Computed values

transition-state theory on HSE06-D3(BJ)//r²SCAN+rVV10 gives the reaction O-HfCl3* + iPrOH → O-HfCl2(OiPr)* + HCl (co-reactant's ligand exchange; following O-H* + HfCl4 → O-HfCl3* + HCl; the grafted Hf is bonded to one O and one OH of the surface) on OH-terminated α-cristobalite SiO2(101), 4.9 single SiOH/nm² (cell cross-section 1.63 nm² parallel to the surface) (remark: r2SCAN+rVV10 missed its lab check on barriers; the products lie above the transition state) a log rate (base 10, s⁻¹ per free site) with the gas at 1 Torr as the initial state, at 200 °C of 2.4, a log rate (base 10, s⁻¹ per free site) with the gas at 1 Torr as the initial state, at 300 °C of 2.0, a log rate (base 10, s⁻¹ per free site) with the gas at 1 Torr as the initial state, at 400 °C of 1.8, a log10 of the rate coefficient in s⁻¹ for crossing the barrier out of the adsorbed state at 100 °C of 1.2, a log10 of the rate coefficient in s⁻¹ for crossing the barrier out of the adsorbed state at 200 °C of 3.7 and a log10 of the rate coefficient in s⁻¹ for crossing the barrier out of the adsorbed state at 300 °C of 5.3.

transition-state theory on ωB97M-V//r²SCAN+rVV10 with a CCSD(T) cluster correction gives the reaction Si3H8(g) + H* → SiH3* + Si2H6(g) (exchange with a surface group; the molecule's Si atom gives one of its own H atoms to the leaving group, and takes the surface's) at a surface Si atom on H-covered Si(001)-2×1, strained by −1.5% in its plane (2.29 nm² cell) (remark: not checked against measurements; a higher saddle may lie on the way) a log rate (base 10, s⁻¹ per free site) with the gas at 1 Torr as the initial state, at 400 °C of -10.7, a log rate (base 10, s⁻¹ per free site) with the gas at 1 Torr as the initial state, at 600 °C of -7.9, a log rate (base 10, s⁻¹ per free site) with the gas at 1 Torr as the initial state, at 800 °C of -6.0, a log rate (base 10, s⁻¹ per free site) with the gas at 1 Torr as the initial state, at 1000 °C of -4.8, a log10 of the rate coefficient in s⁻¹ for crossing the barrier out of the adsorbed state at 400 °C of -2.7 and a log10 of the rate coefficient in s⁻¹ for crossing the barrier out of the adsorbed state at 600 °C of 0.9.